Simulation summary

transition-state theory on r2SCAN+rVV10 run on OH-terminated amorphous HfO₂ (6.7 OH nm⁻²), reaction O-[C3H9Si]* + Ru(EtCp)2 → O-Ru(EtCp)* + [C3H9Si]EtCp (Ru(EtCp)2 = bis(ethylcyclopentadienyl)ruthenium) at a full inhibitor layer of (dimethylamino)trimethylsilane (bound by SiMe3(NMe2) + H* → SiC3H9* + C2H7N; 2.5 per nm²), less one molecule per cell,, at a gas pressure of 10 Pa, in a 1.19 nm² simulation cell (remark: not checked against measurements; a higher saddle may lie on the way; an unconfirmed saddle; one patch of a glass that a learned potential made; with estimated vibrations) finished: log10 of the pre-exponential factor for the reaction from the adsorbed state in s⁻¹ at 250 °C = 12.5, log10 of the rate constant from the adsorbed state in s⁻¹ at 250 °C = -29.9
transition-state theory on ωB97M-V//r2SCAN+rVV10 run on OH-terminated amorphous SiO₂ (4.1 OH nm⁻²), trimethylaluminium adsorbed on a full inhibitor layer of (dimethylamino)trimethylsilane (bound by SiMe3(NMe2) + H* → SiC3H9* + C2H7N; 2.8 per nm²), at a gas pressure of 10 Pa, in a 1.45 nm² simulation cell (remark: not checked against measurements; one patch of a glass that a learned potential made; the slab has a lower form; with estimated vibrations) finished: log10(equilibrium coverage) of the molecularly adsorbed species at 250 °C, as a fraction of sites and with reactions neglected = -6.6